AlCl3 adsorbed on a full inhibitor layer of butanethiol (bound by BuSH → C4H9* + S* + ½ H2; 2.7 per nm²), less one molecule per cell, on clean W(110) (A = 1.48 nm² per cell) was studied in r2SCAN+rVV10, where its d(Cl_ads–W_surf), shortest equals 2.58 Å, its d(Al_ads–W_surf), shortest equals 2.68 Å, its height of the precursor Al atom above the topmost heavy atom of the undisturbed layer equals -2.0 Å and its adsorbate net charge from Bader analysis equals -0.48 e.